Simulation summary

optB88-vdW//r2SCAN+rVV10 run on methylated amorphous SiO2 with 2.8 Si-CH3/nm² and 1.4 OH/nm² (model of SiOCH), (cyclopentadienyl)tris(dimethylamido)hafnium adsorbed, surface cell area 1.45 nm² (remark: not checked against measurements; one patch of a glass that a learned potential made; the slab may have a lower form) finished: molecular adsorption energy, E(surface + molecule) − E(surface) − E(molecule) = -1.20 eV